Computed values

At the r2SCAN meta-GGA level, monoclinic AgAlCsF<sub>6</sub> (C2/c, monoclinic) shows a largest atomic magnetic moment of 0.52 μ_B and a saturation magnetisation μ_0M_s of 0.00 T.

At the r2SCAN+U level, monoclinic CoO<sub>7</sub>S<sub>2</sub> (C2, monoclinic) (remark: the magnetic order is undecided) shows a largest atomic magnetic moment of 2.65 μ_B, a saturation magnetisation μ_0M_s of 0.26 T and a ferromagnetic stabilization energy relative to the lowest competing magnetic order of 0.0 meV per magnetic atom.

At the r2SCAN meta-GGA level, orthorhombic Mn<sub>2</sub>Pd<sub>4</sub>Pt<sub>5</sub>Ru (Cmmm, orthorhombic) shows a largest atomic magnetic moment of 4.16 μ_B, a saturation magnetisation μ_0M_s of 0.90 T, a magnitude of the spin polarization at the Fermi level of 7 % and a ferromagnetic stabilization energy relative to the lowest competing magnetic order of 26 meV per magnetic atom.

According to rev-vdW-DF2, Ba2Cu3O4Br2 (I4/mmm) (remark: the magnetic order is undecided) has a largest atomic magnetic moment of 0.41 μ_B, a saturation magnetisation μ_0M_s of 0.04 T, a magnitude of the spin polarization at the Fermi level of 48 % and a ferromagnetic stabilization energy relative to the lowest competing magnetic order of 0.0 meV per magnetic atom.

At the r2SCAN meta-GGA level, tetragonal FeLaO<sub>4</sub> (I4<sub>1</sub>/amd, tetragonal) shows a largest atomic magnetic moment of 2.07 μ_B, a saturation magnetisation μ_0M_s of 0.00 T and a ferromagnetic stabilization energy relative to the lowest competing magnetic order of -1 meV per magnetic atom.

According to r2SCAN+rVV10, orthorhombic BaFe<sub>4</sub>S<sub>5</sub> (Imma, orthorhombic) has a largest atomic magnetic moment of 3.03 μ_B, a saturation magnetisation μ_0M_s of 0.00 T and a ferromagnetic stabilization energy relative to the lowest competing magnetic order of -223 meV per magnetic atom.

According to r2SCAN+U, SrMo2O4 (Cmcm) has a largest atomic magnetic moment of 1.65 μ_B, a saturation magnetisation μ_0M_s of 0.00 T and a ferromagnetic stabilization energy relative to the lowest competing magnetic order of -134 meV per magnetic atom.

According to DFT (PBE), tetragonal Ni<sub>4</sub>PtRh<sub>3</sub> (P-4m2, tetragonal) has a largest atomic magnetic moment of 0.55 μ_B, a saturation magnetisation μ_0M_s of 0.32 T, a magnitude of the spin polarization at the Fermi level of 11 % and a ferromagnetic stabilization energy relative to the lowest competing magnetic order of 4 meV per magnetic atom.